First-principles data

HfCl4 adsorbed on a full inhibitor layer of bis(dimethylamino)dimethylsilane (bound by SiMe2(NMe2)2 → SiC6H17N2* + ½ H2; 2.0 per nm²) on Mo (110), bare (simulation cell cross-section 1.54 nm²) was studied in optB88-vdW//r2SCAN+rVV10 (remark: not checked against measurements; it binds more strongly between the inhibitors), where its molecular adsorption energy (negative if bound) equals -0.64 eV.

Interstitial P in RuAl (Pm-3m) (most stable site, P next to 2 Al and 4 Ru) was studied in DFT (r2SCAN) (remark: rough, from a coarse k-mesh), where its relaxation volume equals 21.1 Å³.

A C atom (in C3H9Si; bonded to 3 H and Si; one of 3 alike) of reacted SiMe3Cl (split into C3H9Si (on Ge) and Cl (on Si)) on Si0.5Ge0.5(100)-p(2×2) (clean, asymmetric-dimer model) (adsorbate coverage of 0.82 per nm²) was studied in HSE06 ΔSCF on r2SCAN+rVV10 geometries (remark: not checked against measurements; one random arrangement of the alloy; other products may be lower), where its core-level C 1s binding-energy shift (relative to C bonded to 3 H and Si in gaseous SiMe3Cl) equals -1.22 eV.

thermal ALD of Ru on Ru(0001) from Ru(Me-amd)2(CO)2, then O2, then NH3 (doses: 10 Pa for 2 s then 100 Pa for 10 s then 100 Pa for 10 s, with 5 s purges, Me-amd: N,N'-dimethylacetamidinate) was studied in a mean-field microkinetic model on rev-vdW-DF2 (worse than guessing on published processes) (remark: this model missed its lab check; the model has no sink for the precursor's carbon, so any that stays limits growth; rests on which adsorbates are assumed to crowd each other; the precursor may go on decomposing, so the real window may end far lower; the film may be impure), where its lowest temperature of the ALD window (scanned from 50 to 400 °C) equals 175 °C.